Simulation summary

HgMgSe2 in P3m1, P3m1 order with 38% unlike pairs; r2SCAN; density: 5.697 g/cm³; mean distance to the nearest neighbour: 2.608 Å; lattice constant a: 4.305 Å; lattice constant c: 27.81 Å
L12 Pd3Fe in Pm-3m; PBE; net moment: 1.07 μB/atom; vs measured: saturation moment per atom = 1 μB (Cu3Au type, approximate value)